Calculated properties

DD-r2SCAN + one-dimensional multiphonon theory with HSE06 coupling run on 4H-silicon carbide (P6_3mc, no. 186), B interstitial, N↑ − N↓ equivalent to 0 μB at q = +3 and 1 μB at q = +2, higher-lying local minimum at q = +2 (remark: one vibration describes it poorly; from an extrapolated curve; near or past the s-wave limit, so it only shows fast capture; such values missed their lab check badly, and real capture can be far faster) finished: direct multiphonon capture cross-section at 300 K (electron capture at charge +3) = 1.6e-13 cm²